DFT results

r2SCAN gives Ni solute atom at the [1-10]-axis Σ11 symmetric tilt CSL boundary on the (113) plane of fcc Cu (ground-state solute position, one solute per 0.85 nm² of boundary) a d_min(Ni-Cu) at the Ni solute of 2.49 Å, a QTAIM charge of the Ni solute of -0.08 e and a Voronoi polyhedral volume of the Ni solute atom of 11.2 Å3.